First-principles data

crystal	space group	case	method	remark	highest optical phonon frequency at Γ [cm-1]
Ag2CdGeS2Se2	Fmm2, #42	constrained to the Ag2CdSnS2Se2 lattice	DFT-PBEsol	without LO-TO splitting	312
Cd8S3SeTe4	P3m1, #156	-	DFT-PBEsol	without LO-TO splitting	275
GaBP2	P3m1, #156	(0001) in-plane biaxial strain of +3%, no out-of-plane cell relaxation	DFT-PBEsol	without LO-TO splitting	713
TaNbTi	Imma, #74	constrained to the TaNbMn lattice	MACE-MPA-0 (machine-learned potential)	without LO-TO splitting	428
NaBrCl2	R-3m	-	DFT (LDA)	without LO-TO splitting	282
ZrNbSiC	P-6m2, #187	-	PET-MAD-S 1.6 (machine-learned potential)	without LO-TO splitting	582
Ta2W2Cu	I4/mmm, #139	-	DFT-r2SCAN	without LO-TO splitting	204
Co3Si	Fm-3m	-	optB88-vdW	without LO-TO splitting	305
SrCaLa2Rh	P4/mmm, #123	-	MACE-MPA-0 (machine-learned potential)	without LO-TO splitting	177
CuAuSn	I4/mmm, #139	+1% (001) biaxial strain	DFT-r2SCAN	without LO-TO splitting	174
GeSiC2	P-6m2	at 1.5 GPa	r2SCAN+D3(BJ)	without LO-TO splitting	950
InCl2Br	C2/m, #12	+1.5% shear, axes [010] and [001]	PET-OMat-S+D3(BJ) (machine-learned potential)	without LO-TO splitting	269
NaAgBr2	R-3m, #166	-	DFT-r2SCAN	without LO-TO splitting	161
LaPtSi2	R-3m, #166	-	PET-OMAD-S (machine-learned potential)	without LO-TO splitting	321
LaScPt2Zn	I-4m2, #119	-3% (001) biaxial strain	HSEsol	without LO-TO splitting	268
Nb2RuN	P-6m2	-	HSEsol	without LO-TO splitting	552